First-principles data

| Formula | Symmetry | Case | Theory | Remark | Result |
|---|---|---|---|---|---|
| Cu₃ZnTe₄ | P4̄3m, #215 | - | HSE06 | - | mean density of states in a window of roughly ±0.2 eV centred on E_F 0.378 states/eV per atom |
| Nb₂AgCo₃ | R3̄m, #166 | - | WC | doubtful: the average over energy may be far from the value at the Fermi level itself, and can even change the other way | mean density of states in a window of roughly ±0.2 eV centred on E_F 1.590 states/eV per atom |
| Sr4AgCu3 | Pmm2 | - | r2SCAN | - | mean density of states in a window of roughly ±0.2 eV centred on E_F 0.540 states/eV per atom |
| CrB-type MnB | - | under biaxial strain of +1.6% in the (010) plane | HISS | - | mean density of states in a window of roughly ±0.2 eV centred on E_F 0.239 states/eV per atom; degree of spin polarisation around E_F -20.42 %; highest spin moment of any atom 2.944 Bohr magnetons |
| PdCo2Ge2 | P4/mbm | - | GAM | - | mean density of states in a window of roughly ±0.2 eV centred on E_F 0.632 states/eV per atom |
| NiAgCu₆ | P2/m, #10 | - | r2SCAN+rVV10 | - | mean density of states in a window of roughly ±0.2 eV centred on E_F 0.347 states/eV per atom |
| S | I4/mmm, #139 | at 3 GPa | optB88-vdW | - | mean density of states in a window of roughly ±0.2 eV centred on E_F 0.321 states/eV per atom; mean carrier speed at the Fermi energy 8.877 10⁵ m/s |
| TiNbPtSi3 | Amm2 | - | LDA | - | mean density of states in a window of roughly ±0.2 eV centred on E_F 0.485 states/eV per atom |
| CsCuAs | C2/m, #12 | under biaxial strain of -1% in the (100) plane | r2SCAN+D3(BJ) | - | mean density of states in a window of roughly ±0.2 eV centred on E_F 0.609 states/eV per atom |
| Fe₆BSi₂ | P6̄2m, #189 | - | AM05 | - | mean density of states in a window of roughly ±0.2 eV centred on E_F 0.593 states/eV per atom; degree of spin polarisation around E_F -39.59 %; highest spin moment of any atom 2.198 Bohr magnetons |
| TeSe | P6₃/mmc, #194 | - | PBEsol | - | mean density of states in a window of roughly ±0.2 eV centred on E_F 0.542 states/eV per atom; mean carrier speed at the Fermi energy 7.266 10⁵ m/s; energy relative to the P1 phase 152.0 meV/atom |
| CaCu₂O₃ | Cmmm, #65 | - | WC | - | mean density of states in a window of roughly ±0.2 eV centred on E_F 0.329 states/eV per atom |